compound; case; method; remark; result
ZnO (P63mc) with Ga on 1.39% of the Zn sites (5.9×10²⁰ cm⁻³); periodic array of neutral dopants, at the undoped r2SCAN lattice, no spin-orbit coupling; TASK on r2SCAN geometries; not checked against measurements; "energy shift upon doping of the lowest component of the split valence band maximum -0.274 eV; weight of the lowest split VBM level in the spectral function 11 %; energy shift upon doping of the second-lowest component of the split valence band maximum 0.010 eV; spectral weight of the second-lowest sublevel of the split valence band edge 86 %"
Tl-substituted β-Ga2O3 (C2/m, Tl on Ga sites, Tl/(Tl+Ga) = 4.17 at.%, 1.6×10²¹ cm⁻³); neutral impurity under periodic boundary conditions, site surrounded by 6 O, site-symmetry group m (C_s), cell held at the undoped r2SCAN lattice, without spin-orbit coupling; r2SCAN; not checked against measurements; "energy shift upon doping of the lowest component of the split valence band maximum -0.166 eV; weight of the lowest split VBM level in the spectral function 13 %; energy shift upon doping of the second-lowest component of the split valence band maximum 0.021 eV; spectral weight of the second-lowest sublevel of the split valence band edge 75 %"
F-43m GaAs containing 8.1×10²⁰ cm⁻³ of Ge_As defects (3.7% of As sites); periodically repeated neutral dopants, lattice constants fixed at the undoped r2SCAN values, no SOC; TASK on r2SCAN geometries; not checked against measurements; "energy shift upon doping of the lowest component of the split valence band maximum -0.577 eV; weight of the lowest split VBM level in the spectral function 9 %; energy shift upon doping of the second-lowest component of the split valence band maximum 0.177 eV; spectral weight of the second-lowest sublevel of the split valence band edge 90 %"
GaN (space group P63mc) doped with 1.2×10²¹ cm⁻³ Te (2.78% of the N sublattice); periodically repeated neutral dopants, lattice constants fixed at the undoped r2SCAN values, no SOC; HSE06 on r2SCAN geometries; "not checked against measurements; the valence band edge is ill-defined"; "energy shift upon doping of the lowest component of the split valence band maximum -0.237 eV; weight of the lowest split VBM level in the spectral function 51 %; energy shift upon doping of the second-lowest component of the split valence band maximum 0.358 eV; spectral weight of the second-lowest sublevel of the split valence band edge 43 %"
1.5×10²¹ cm⁻³ In-doped Si3Ge (P-4m2 host, Ge-site dopant fraction 12.5%); ordered alloy, neutral dopants in a periodic supercell, undoped r2SCAN lattice parameters, without SOC; LAK on r2SCAN geometries; not checked against measurements; "energy shift upon doping of the lowest component of the split valence band maximum -0.819 eV; weight of the lowest split VBM level in the spectral function 14 %; energy shift upon doping of the second-lowest component of the split valence band maximum 0.312 eV; spectral weight of the second-lowest sublevel of the split valence band edge 84 %"
F-43m SiGe containing 3.7×10²⁰ cm⁻³ of In_Ge defects (1.56% of Ge sites); ordered alloy, neutral dopants in a periodic supercell, undoped r2SCAN lattice parameters, without SOC; LAK on r2SCAN geometries; not checked against measurements; "energy shift upon doping of the lowest component of the split valence band maximum -0.462 eV; weight of the lowest split VBM level in the spectral function 12 %; energy shift upon doping of the second-lowest component of the split valence band maximum 0.116 eV; spectral weight of the second-lowest sublevel of the split valence band edge 87 %"
ZnO in the P63mc structure containing 5.9×10²⁰ antimony impurities per cubic centimeter on 1.39% of the zinc lattice positions; periodic impurity array (q = 0), undoped r2SCAN latt. params., site sym. 3m, w/o SOC; r2SCAN; "not checked against measurements; another form is close in energy, and other methods may prefer it"; "energy shift upon doping of the lowest component of the split valence band maximum -0.273 eV; weight of the lowest split VBM level in the spectral function 14 %; energy shift upon doping of the second-lowest component of the split valence band maximum 0.037 eV; spectral weight of the second-lowest sublevel of the split valence band edge 81 %"
R3m-phase InGaZnO4 doped on the Zn site at Sr/(Sr + Zn) = 25 at.% (3.1×10²¹ Sr atoms/cm³); crystalline, Ga and Zn in distinct layers, ordered neutral dopants, lattice constants fixed at pristine r2SCAN values, SOC neglected; HSE06 on r2SCAN geometries; not checked against measurements; "energy shift upon doping of the lowest component of the split valence band maximum -0.455 eV; weight of the lowest split VBM level in the spectral function 8 %; energy shift upon doping of the second-lowest component of the split valence band maximum -0.235 eV; spectral weight of the second-lowest sublevel of the split valence band edge 65 %"
4H-SiC (P63mc) doped with gallium to 1.0×10²¹ cm⁻³ (2.08% of the carbon sites); uncharged dopants in a regular array, each on a hexagonal site next to 4 silicon atoms, r2SCAN lattice as before doping, 3m symmetry at the dopant, SOC ignored; HSE06 on r2SCAN geometries; "not checked against measurements; another form is close in energy, and other methods may prefer it; the valence band edge is ill-defined"; "ΔE on doping, lowest split VBM level (majority spin) -0.224 eV; spectral weight of the lowest majority-spin VBM-derived level 67 %; doping-induced valence-band-edge shift ΔE_v for the second-lowest split component (majority spin) 0.803 eV; majority-spin spectral weight of the second-lowest VBM sublevel 27 %"
Se-substituted β-Ga2O3 (C2/m, Se on O sites, Se/(Se+O) = 2.78 at.%, 1.6×10²¹ cm⁻³); periodic array of neutral dopants, site beside 3 Ga (1 of them tetrahedral), at the undoped r2SCAN lattice, no spin-orbit coupling; HSE06 on r2SCAN geometries; not checked against measurements; "energy shift upon doping of the lowest component of the split valence band maximum -0.130 eV; weight of the lowest split VBM level in the spectral function 49 %; energy shift upon doping of the second-lowest component of the split valence band maximum -0.074 eV; spectral weight of the second-lowest sublevel of the split valence band edge 27 %; shift on doping of the third-lowest level into which the valence band edge splits 1.074 eV; spectral weight of the third-lowest level into which the valence band edge splits 12 %"
nitrogen-doped 2H-WS2 (P63/mmc) at a doping level of 5.7×10²⁰ atoms/cm³ (1.56% S-site substitution); ordered uncharged dopants in a bulk layered crystal, r2SCAN+rVV10-optimized lattice of the undoped material, spin-orbit effects ignored; r2SCAN on r2SCAN+rVV10 geometries; not checked against measurements; "energy shift upon doping of the lowest component of the split valence band maximum -0.695 eV; weight of the lowest split VBM level in the spectral function 12 %; energy shift upon doping of the second-lowest component of the split valence band maximum 0.137 eV; spectral weight of the second-lowest sublevel of the split valence band edge 86 %"
4H-SiC (space group P6₃mc) with 1.56% of the Si atoms replaced by N (7.6×10²⁰ cm⁻³); r2SCAN cell dimensions of the dopant-free crystal, periodic neutral dopants, k site 4-fold coordinated by C, local point group m, spin-orbit effects excluded; HSE06 on r2SCAN geometries; "not checked against measurements; another form is close in energy, and other methods may prefer it; the valence band edge is ill-defined"; "doping-induced energy shift of the lowest VBM sublevel, minority spin -0.235 eV; lowest E_v sublevel spectral weight (minority spin) 19 %; energy shift on doping of the second-lowest component of the split valence band maximum in the minority-spin channel 0.002 eV; minority-spin spectral weight carried by the second-lowest level arising from the splitting of the valence band maximum (VBM) 49 %; shift on doping of the third-lowest level into which the valence band edge splits (minority spin) 0.517 eV; spectral weight of the third-lowest level into which the valence band edge splits (minority spin) 21 %"
Si3Ge (P-4m2) with N on 12.5% of the Ge sites (1.5×10²¹ cm⁻³); ordered alloy, periodic array of neutral dopants, at the undoped r2SCAN lattice, site symmetry m, no spin-orbit coupling; TASK on r2SCAN geometries; "not checked against measurements; another form is close in energy, and other methods may prefer it"; "doping-induced energy shift of the lowest VBM sublevel, minority spin -0.158 eV; lowest E_v sublevel spectral weight (minority spin) 46 %; energy shift on doping of the second-lowest component of the split valence band maximum in the minority-spin channel -0.061 eV; minority-spin spectral weight carried by the second-lowest level arising from the splitting of the valence band maximum (VBM) 31 %"
SiC (polytype 3C, space group F-43m, dopant In, Si-site dopant occupancy 3.12%, concentration 1.5×10²¹ cm⁻³); periodically repeated neutral dopants, lattice constants fixed at the undoped r2SCAN values, no SOC; r2SCAN; "not checked against measurements; its carriers are neither clearly free nor bound; the valence band edge is ill-defined"; "doping-induced energy shift of the lowest VBM sublevel, minority spin -0.392 eV; lowest E_v sublevel spectral weight (minority spin) 33 %; energy shift on doping of the second-lowest component of the split valence band maximum in the minority-spin channel 0.252 eV; minority-spin spectral weight carried by the second-lowest level arising from the splitting of the valence band maximum (VBM) 63 %"
ZnO (space group P63mc) doped with 2.6×10²¹ cm⁻³ Ge (6.25% of the Zn sublattice); periodically repeated neutral dopants, lattice constants fixed at the undoped r2SCAN values, no SOC; TASK on r2SCAN geometries; not checked against measurements; "energy shift upon doping of the lowest component of the split valence band maximum -0.445 eV; weight of the lowest split VBM level in the spectral function 10 %; energy shift upon doping of the second-lowest component of the split valence band maximum 0.180 eV; spectral weight of the second-lowest sublevel of the split valence band edge 61 %"
SiC (polytype 3C, space group F-43m, dopant Sb, C-site dopant occupancy 6.25%, concentration 3.0×10²¹ cm⁻³); periodically repeated neutral dopants, lattice constants fixed at the undoped r2SCAN values, no SOC; TASK on r2SCAN geometries; not checked against measurements; "energy shift upon doping of the lowest component of the split valence band maximum -0.792 eV; weight of the lowest split VBM level in the spectral function 40 %; energy shift upon doping of the second-lowest component of the split valence band maximum 0.685 eV; spectral weight of the second-lowest sublevel of the split valence band edge 54 %"